Simulation summary

DFT-r2SCAN gives cubic La4MgPd (F-43m) an E_f of -0.35 eV/atom.
DFT-r2SCAN predicts that TlNiIO6 (P312) has an E_f of -0.66 eV/atom.
r2SCAN+rVV10 gives K3Sc2VSe6 (C2/m) an E_f of -1.64 eV/atom.
DFT-r2SCAN gives triclinic HfNa4O4 (P-1) an E_f of -2.31 eV/atom.